When a cubic rubidium hexafluorotitanate(110) slab (top layer 2 F, then Rb2TiF2, from the bulk band edges) is calculated with HSE06, the E_vac − E_VBM is 10.3 eV.

When a missing O atom (v_O) in Na3Cd2AsO6 (C2/m, no. 12) (site 4i at 0.29 0 0.7) is calculated with r2SCAN with HSE06 band edges (remark: further charges may be stable), the number of unpaired electrons (q = +2) is 0.00, the number of unpaired electrons (q = +1) is 1 and the number of unpaired electrons (q = 0) is 0.00.

When the (01-12) surface of PbPtF6 (R-3m) (ending in F over 2 F, from the bulk band edges) is calculated with HSE06, the CBM depth below vacuum is 5.6 eV.

When the (100) surface of Cs2AgCl3 (Pnma) (ending in Cs over Cl) is calculated with r2SCAN+rVV10, the energy of filled surface states above the top of the valence band is 0.19 eV and the mean of the two principal surface stresses (tension positive) is 0.1 N/m.

We ran r2SCAN+rVV10 on a C16H20CoN14S2(111) slab (P-1, no. 2) (top layer S (out of HNS), then CH, HN (out of HNS) and CH2, from the bulk band edges) and found that its E_vac − E_VBM is 5.5 eV.

We ran r2SCAN with HSE06 band edges on substitutional Mn on the Er site (Mn_Er) in xenotime erbium orthophosphate and found that its zero-phonon energy for electron capture at a centre of charge 0 is 6.15 eV, its structural relaxation energy after a defect of charge 0 captures an electron is 1.60 eV, its average phonon energy for electron capture in charge state 0 is 70 meV, its lower-bound estimate of the Huang–Rhys parameter S for electron trapping in charge state 0 is 23.0, its classical barrier for nonradiative electron capture in the 0 charge state is 3.24 eV and its PL band maximum ħω_max for radiative capture of a CBM electron in charge state 0 is 4.55 eV.

We ran r2SCAN+U on the (11-2) surface plane of KCrV2O7 (potassium chromium vanadium oxide) (P2/c, no. 13) (top layer half a plane of O, then half a plane of O and O) and found that its m_loc of the uppermost Cr sites is 2.30 μB.

When the (01-1) surface plane of Ba3SrMo4O16 (barium strontium molybdenum oxide) (P1, no. 1) (top layer 2 Ba, then 2 O, from the bulk band edges) is calculated with r2SCAN, the E_vac − E_VBM is 5.7 eV.